First-principles data

DFT-LDA gives GeSi3W2 (Pm) (under uniaxial strain of -3% in the [001] direction) an average DOS within approximately ±0.4 eV of the Fermi level of 0.159 states/eV per atom.
rev-vdW-DF2 gives Hf2S2SeTe (Cm) (+2.25% shear strain between [010] and [100]) an average DOS within approximately ±0.4 eV of the Fermi level of 0.185 states/eV per atom, a strain energy per atom of 0.567 meV per atom and a shear stress of 0.331 GPa.